Computed values

We ran harmonic transition-state theory on RPBE//rev-vdW-DF2 on the CH$_{3}$CHCH$_{2}$ + O → CH$_{2}$CHCH$_{2}$ + OH reaction with all species adsorbed on Cu(111) and found that its log₁₀(k_−1/s⁻¹), reverse step, per site with θ = 1 for each reacting adsorbate, T = 300 °C is 9.3. We ran harmonic transition-state theory on RPBE//rev-vdW-DF2 on the reaction Al(CH2CHCH2)(C2H5)2* → Al(CH2CHCH2)(C2H5)* + C2H5* on Al/Co-terminated CoAl(110) (remark: close to its periodic image, so may depend on the cell's size; the barrier may be far too high, as the path may not begin at the reactant's lowest pose; the path may not begin at the reactant's pose) and found that its log₁₀(k_−1/s⁻¹), reverse step, per site with θ = 1 for each reacting adsorbate, T = 300 °C is 3.4 and its log10 of the reaction probability per incident gas molecule at 300 °C is -2.9. We ran harmonic transition-state theory on RPBE//rev-vdW-DF2 on the reaction Si(CH3)3(N(C(CH3)(NCH3))(CH3))* → Me-amd* + Si(CH3)3* on Ru(0001) (Me-amd: N,N'-dimethylacetamidinate) and found that its log₁₀(k_−1/s⁻¹), reverse step, per site with θ = 1 for each reacting adsorbate, T = 300 °C is -7.9 and its log10 of the reaction probability per incident gas molecule at 300 °C is -23.5. When the reaction Ir(cod)(Cp)* → Ir(Cp)* + cod* on Ir(111) (cod: 1,5-cyclooctadiene) is calculated with harmonic transition-state theory on RPBE//rev-vdW-DF2 (remark: DFT didn't follow the whole path), the log₁₀(k_−1/s⁻¹), reverse step, per site with θ = 1 for each reacting adsorbate, T = 300 °C is -16.2 and the log10 of the reaction probability per incident gas molecule at 300 °C is -27.1.